Calculations on trigonal MgZn2Te3 (No. 156) (+1.6% biaxial strain in the (11-20) plane) with GGA-PBEsol yield a mean atomic volume of 30.3 Å^3/atom.